Simulation summary

Within RPBE//rev-vdW-DF2, the surface step Ir(acac)3* → Ir(acac)2* + acac* on a slab of Ir(111) carrying 3.7 preadsorbed CO per nm² (1.61 nm² cell, acac: acetylacetonate) (remark: DFT didn't follow the whole path; the reactant is unbound in this method, so this means little) is found to have a transition-state energy relative to the adsorbed reactant of 1.44 eV.
acac ligand fragmentation (acac* → CH3C(O)CHC(CH2)O* + H*) on Rh(100) (acac: acetylacetonate) was studied in rev-vdW-DF2 (remark: this method missed its lab check), where its transition-state energy relative to the adsorbed reactant equals 0.29 eV.